Calculated properties

Task: estimate the PBEsol result for Zr2Ni8AgGa in R3m (-2% biaxial strain in the (0001) plane).
Answer: D(E) averaged from about 0.4 eV below to about 0.4 eV above EF 0.762 states/eV per atom

Task: estimate the RPBE+SOC result for trigonal WMoAl₁₀ in P312.
Answer: D(E) averaged from about 0.4 eV below to about 0.4 eV above EF 0.200 states/eV per atom

Q: What does r2SCAN give for monoclinic ZrTaNbN₃ in C2/c (+1% [001] uniaxial strain)?
A: The D(E) averaged from about 0.4 eV below to about 0.4 eV above EF is 0.325 states/eV per atom.

Q: What does PBEsol give for monoclinic IrNi₇Si₈ in Cm (under an applied pressure of 6 GPa)?
A: The D(E) averaged from about 0.4 eV below to about 0.4 eV above EF is 0.255 states/eV per atom.

Q: What does PBE give for tetragonal Y₃In₂BN₆ in P4mm (remark: doubtful)?
A: The D(E) averaged from about 0.4 eV below to about 0.4 eV above EF is 0.169 states/eV per atom.

Q: What does LDA give for orthorhombic Ir₅Co₃Al₈ in Amm2 (ε_biax = -1% in the (100) plane)?
A: The D(E) averaged from about 0.4 eV below to about 0.4 eV above EF is 0.291 states/eV per atom, the E(ε) − E(0) is 2.811 meV per atom and the average in-plane stress (tensile positive) is -3.833 GPa.

Q: What does revPBE give for trigonal Ti₂W₂AlC₃ in P3m1 (-2% [0001] uniaxial strain)?
A: The D(E) averaged from about 0.4 eV below to about 0.4 eV above EF is 0.285 states/eV per atom.

Task: estimate the PBE result for monoclinic WSiC₂ in Pm (+1.5% [010] uniaxial strain).
Answer: D(E) averaged from about 0.4 eV below to about 0.4 eV above EF 0.353 states/eV per atom, E(ε) − E(0) 2.172 meV per atom and σ_uniaxial (tensile > 0) 4.117 GPa

Q: What does PBEsol give for orthorhombic MnFeP₂ in Pmc2₁?
A: The D(E) averaged from about 0.4 eV below to about 0.4 eV above EF is 0.695 states/eV per atom, the spin polarisation in the vicinity of the Fermi level is -29.35 %, the highest spin moment of any atom is 0.608 Bohr magnetons and the energy relative to the Pmn21 ordering is 1.491 meV per atom.

Task: estimate the PW91 result for WTe2 in Pa-3.
Answer: D(E) averaged from about 0.4 eV below to about 0.4 eV above EF 1.255 states/eV per atom

Q: What does rev-vdW-DF2 give for orthorhombic Si₅C₇ in Amm2 (under an applied pressure of 2 GPa) (remark: doubtful)?
A: The D(E) averaged from about 0.4 eV below to about 0.4 eV above EF is 0.181 states/eV per atom.

Q: What does r2SCAN+rVV10 give for Hf2ZrCN2 in C2 (+2.4% biaxial strain in the (001) plane)?
A: The D(E) averaged from about 0.4 eV below to about 0.4 eV above EF is 0.266 states/eV per atom.

Q: What does PBE give for monoclinic TiNbO₄ in P2₁/c (cell parameters taken from AlNbO₄) (remark: doubtful)?
A: The D(E) averaged from about 0.4 eV below to about 0.4 eV above EF is 0.511 states/eV per atom and the spin polarisation in the vicinity of the Fermi level is 36.48 %.

Task: estimate the revPBE result for orthorhombic WFe in Cmmm (-1% [001] uniaxial strain).
Answer: D(E) averaged from about 0.4 eV below to about 0.4 eV above EF 0.759 states/eV per atom and highest spin moment of any atom 2.013 Bohr magnetons

Q: What does optB88-vdW give for orthorhombic HfWTi₂O₈ in Cmmm?
A: The D(E) averaged from about 0.4 eV below to about 0.4 eV above EF is 0.463 states/eV per atom, the spin polarisation in the vicinity of the Fermi level is 34.52 % and the highest spin moment of any atom is 0.798 Bohr magnetons.

Task: estimate the r2SCAN+rVV10 result for tetragonal cupric oxide in P4/nmm (cell parameters taken from SnO).
Answer: D(E) averaged from about 0.4 eV below to about 0.4 eV above EF 0.447 states/eV per atom

Q: What does r2SCAN give for orthorhombic VWO₅ in Pmc2₁?
A: The D(E) averaged from about 0.4 eV below to about 0.4 eV above EF is 0.331 states/eV per atom.

Q: What does rev-vdW-DF2 give for hexagonal tungsten trisulfide in P6/mmm (remark: doubtful)?
A: The D(E) averaged from about 0.4 eV below to about 0.4 eV above EF is 0.548 states/eV per atom.

Q: What does PBEsol give for NiPtAg2Cu4 in P4/mmm (+1.2% biaxial strain in the (001) plane)?
A: The D(E) averaged from about 0.4 eV below to about 0.4 eV above EF is 0.441 states/eV per atom, the E(ε) − E(0) is 1.453 meV per atom and the average in-plane stress (tensile positive) is 1.374 GPa.

Task: estimate the PBEsol result for hexagonal Mg₂Pd in P6₂22 (cell parameters taken from Mg₂Cu).
Answer: D(E) averaged from about 0.4 eV below to about 0.4 eV above EF 0.371 states/eV per atom

Task: estimate the PW91 result for monoclinic Al₃B₅As₈ in Pm.
Answer: D(E) averaged from about 0.4 eV below to about 0.4 eV above EF 0.233 states/eV per atom

Q: What does vdW-DF2 give for TaMoCN in P-6?
A: The D(E) averaged from about 0.4 eV below to about 0.4 eV above EF is 0.190 states/eV per atom.

Task: estimate the PBEsol result for orthorhombic Ti₃Nb₂WN₆ in Cmmm.
Answer: D(E) averaged from about 0.4 eV below to about 0.4 eV above EF 0.487 states/eV per atom

Q: What does rSCAN give for tetragonal indium bismuthide in P4/nmm?
A: The D(E) averaged from about 0.4 eV below to about 0.4 eV above EF is 0.284 states/eV per atom.

Task: estimate the PBEsol result for tetragonal Pb₃ZrNb₂O₉ in P4/mmm.
Answer: D(E) averaged from about 0.4 eV below to about 0.4 eV above EF 0.298 states/eV per atom

Task: estimate the PBE+D3(BJ) result for trigonal MoReS₃Se in P3m1 ((0001) plane strained biaxially by +3.6%, remaining dimensions unchanged) (remark: doubtful).
Answer: D(E) averaged from about 0.4 eV below to about 0.4 eV above EF 0.476 states/eV per atom and spin polarisation in the vicinity of the Fermi level 12.29 %

Task: estimate the PBEsol result for trigonal NbMoCSi in P3m1 (P3m1 configuration, 14% heteroatomic pairs).
Answer: D(E) averaged from about 0.4 eV below to about 0.4 eV above EF 0.601 states/eV per atom

Task: estimate the PBE result for Nb2Pb4C3Ge3 in P3m1.
Answer: D(E) averaged from about 0.4 eV below to about 0.4 eV above EF 0.441 states/eV per atom

Q: What does PBE give for monoclinic Mo₂SiGe₃ in Pm (under an applied pressure of 10 GPa)?
A: The D(E) averaged from about 0.4 eV below to about 0.4 eV above EF is 0.128 states/eV per atom.

Q: What does PBEsol give for trigonal Zr₁₀AlIn₆Sn in P-31m?
A: The D(E) averaged from about 0.4 eV below to about 0.4 eV above EF is 0.967 states/eV per atom.

Q: What does rSCAN give for tetragonal IrCo₂Cu₂Al₁₀ in P4mm (ε_biax = +1% in the (001) plane)?
A: The D(E) averaged from about 0.4 eV below to about 0.4 eV above EF is 0.409 states/eV per atom.

Task: estimate the MS2 result for Hf2TiNb4N7 in Imm2 (+3.38% shear strain between [100] and [001]).
Answer: D(E) averaged from about 0.4 eV below to about 0.4 eV above EF 0.400 states/eV per atom